{"formula": "Ge2SbGaTe5", "sg": "P3m1", "case": "neutral Te antisite on the Ga site, 36-atom supercell, elemental reference states", "xc": "rev-vdW-DF2", "defect formation enthalpy ΔHf [eV]": 0.58}
{"formula": "Ga5Al2P2As5", "sg": "Cm", "case": "neutral Ga vacancy (site 5 of 5), 42-atom supercell, elemental reference states", "xc": "SevenNet-l3i5 (machine-learned potential)", "defect formation enthalpy ΔHf [eV]": 2.92}